First-principles data

According to r²SCAN, a Ga atom (bonded to 4 O; 3.68 Å from the defect) at an O vacancy holding one H (charge -1; as H on metal; the missing O was bonded to 2 In and 1 Zn; nearest metals In at 1.9 Å, In at 2.0 Å, In at 2.6 Å, Ga at 3.2 Å and Ga at 3.3 Å) in amorphous InGaZnO4 generated with a cooling rate of 270 K/ps (remark: not checked against measurements; a learned potential made the glass; metals trap two of the electrons, and in HSE06 such forms are almost never as stable as charge +1; includes a lasting rearrangement of the glass; without the cell's charged background, about 0.2 eV higher per unit of positive charge; with the core hole its sign may differ) has a Ga 1s BE shift (initial state only) vs. mean Ga BE of the defect-free film of -0.16 eV and a Ga 1s binding energy shift without final-state effects, relative to the same atom in the absence of the defect of -0.07 eV. According to r²SCAN, a Ga atom (bonded to 4 O; 3.58 Å from the defect) at interstitial H (charge -1; as H on metal; nearest metals Zn at 1.6 Å, Zn at 1.6 Å, Zn at 2.6 Å, Zn at 2.8 Å and Zn at 3.5 Å) in amorphous Ga-Zn-O with Ga:Zn = 1:2 (remark: not checked against measurements; a learned potential made the glass; usually not the lowest form at this charge; includes a lasting rearrangement of the glass; without the cell's charged background, about 0.2 eV higher per unit of positive charge; with the core hole its sign may differ) has a Ga 1s BE shift (initial state only) vs. mean Ga BE of the defect-free film of 0.07 eV and a Ga 1s binding energy shift without final-state effects, relative to the same atom in the absence of the defect of 0.31 eV.